DFT-r2SCAN gives monoclinic ZnIrNi2 (No. 8) a mean Bader basin volume V_Bader of Ni of 10.8 Å³, a mean Bader basin volume V_Bader of Ir of 16.5 Å³ and a mean Bader basin volume V_Bader of Zn of 10.5 Å³.

DFT-r2SCAN predicts that TiVFe2 (Fm-3m) has a mean Bader basin volume V_Bader of Ti of 9.8 Å³, a mean Bader basin volume V_Bader of V of 11.3 Å³ and a mean Bader basin volume V_Bader of Fe of 15.7 Å³.